Simulation summary

KCl(110)/K₂Se(110) by r2SCAN+rVV10 -> separation work 0.325 J/m^2, shortest interfacial contact distance 3.06 Å, potential step due to the interface dipole 0.108 eV
Pb3BiGaZrTi2O12 (space group P42mc) by DFT-r2SCAN -> cell volume per atom 13 Å3/atom
FeB (space group I41/amd) by DFT-r2SCAN -> ΔEf -0.3 eV per atom [lab value: FeB (Pnma): formation enthalpy = -0.368 eV/atom (298 K)]
Al(110)/NdScO₃(100) Schottky contact by r2SCAN+rVV10 with HSE06 band edges (remark: this method failed a lab check: a barrier's change between two metals on one substrate; 4f levels left out) -> Schottky barrier to the conduction band 2.08 eV, Schottky barrier to the valence band 4.04 eV
ZnO(101̄0)/SnO₂(110) interface by r2SCAN+rVV10 with HSE06 band edges -> barrier height for holes going from ZnO to SnO₂ 0.748 eV, barrier height for electrons going from SnO₂ to ZnO 0.417 eV [lab value: the interface of ZnO with SnO2: valence band offset = 0 eV (in size)]
MgF₂(110)/BAsO₄(100) interface by r2SCAN+rVV10 with HSE06 band edges -> barrier height for holes going from MgF₂ to BAsO₄ -0.442 eV, barrier height for electrons going from BAsO₄ to MgF₂ 2.45 eV
CuSe₂(101)/AlSb(100) by r2SCAN+rVV10 -> shortest interfacial contact distance 2.39 Å, potential step due to the interface dipole -0.177 eV
KErS₂(0001)/TlErS₂(0001) by r2SCAN+rVV10 -> separation work 1.06 J/m^2, shortest interfacial contact distance 3.17 Å, potential step due to the interface dipole -3.04 eV
TiO₂(110) [P4₂/mnm]/cubic CuI(110) interface by r2SCAN+rVV10 with HSE06 band edges -> barrier height for holes going from TiO₂ to CuI -2.34 eV, barrier height for electrons going from CuI to TiO₂ -1.52 eV
PbMg2O4 (space group Imma), partner: Ag(111), face: (0 0 1) by r2SCAN+rVV10 -> DFT (r2SCAN+rVV10) work of adhesion to the silver (111) surface 1.11 J/m^2, wetting ratio with the silver (111) surface calculated using r2SCAN with the rVV10 van der Waals correction 0.47
magnetoplumbite-type SrGa₆Al₆O₁₉ by DFT-r2SCAN -> epitaxial strain on GaN(0001) at the optimal symmetry-conserving lattice match 2.9 %, minimum matching area on GaN(0001) within 2% lattice mismatch 114 Å², epitaxial strain on GaN(0001) (best simple symmetry-preserving lattice match) 2.9 %, ε_misfit on GaN(0001) (best simple lattice match) 2.9 %
Y₅Si₃(0001)/InSe(0001) [P6₃/mmc] Schottky contact by r2SCAN+rVV10 with HSE06 band edges (remark: this method failed a lab check: a barrier's change between two metals on one substrate) -> Schottky barrier to the conduction band 0.880 eV, Schottky barrier to the valence band 0.242 eV
P-3m1 SnS2(0001) on P-3m1 Hf2N2S(0001) by r2SCAN+rVV10 with HSE06 band edges -> barrier height for holes going from SnS₂ to Hf₂N₂S -1.82 eV, barrier height for electrons going from Hf₂N₂S to SnS₂ -1.28 eV
Ti₃O(0001)/GaSb(110), lattice match 3 by r2SCAN+rVV10 (remark: this method failed a lab check: work of separation) -> separation work 2.54 J/m^2
KNaFeAlO₄ (space group No. 76) by r2SCAN+U -> calculated VBM–CBM gap 3.7 eV
Ta₆CN₂ (space group No. 162) by r2SCAN+rVV10 -> density 15.56 g/cm³, formation energy with respect to competing phases 21 meV/atom, atomisation energy per atom 8.43 eV per atom, total DOS at the Fermi energy 0.29 per eV per atom
TiAl₃(001)/CaF₂(111), lattice match 2 by r2SCAN+rVV10 (remark: this method failed a lab check: work of separation) -> separation work 0.599 J/m^2
MgMoO₄(010)/CuInS₂(101) interface by r2SCAN+rVV10 with HSE06 band edges -> barrier height for holes going from MgMoO₄ to CuInS₂ -2.70 eV, barrier height for electrons going from CuInS₂ to MgMoO₄ 1.23 eV
La₂BiO₂(101)/monoclinic MoTe₂(001) by r2SCAN+rVV10 -> separation work 0.663 J/m^2, shortest interfacial contact distance 3.10 Å, ΔΦ (La₂BiO₂ relative to MoTe₂) -2.99 eV
single-layer MoSe₂ on a Cd(101̄0) electrode by r2SCAN+rVV10 with HSE06 band edges (remark: this method failed a lab check: a barrier's change between two contacts, against spectra) -> Schottky barrier to the conduction band 0.531 eV, Schottky barrier to the valence band 1.27 eV
Mo₂N(001)/InN(112̄0) by r2SCAN+rVV10 -> shortest interfacial contact distance 1.81 Å, potential step due to the interface dipole -0.297 eV
Ir₄Si₅(100)/MgI₂(0001) Schottky contact by r2SCAN+rVV10 with HSE06 band edges (remark: this method failed a lab check: a barrier's change between two metals on one substrate) -> Schottky barrier to the conduction band 1.46 eV, Schottky barrier to the valence band 2.68 eV
CdF₂(111)/HgF₂(111) interface by r2SCAN+rVV10 with HSE06 band edges -> barrier height for holes going from CdF₂ to HgF₂ -0.713 eV, barrier height for electrons going from HgF₂ to CdF₂ 2.03 eV
ScB₂(112̄0)/MgS(100) by r2SCAN+rVV10 -> shortest interfacial contact distance 2.47 Å, potential step due to the interface dipole -0.177 eV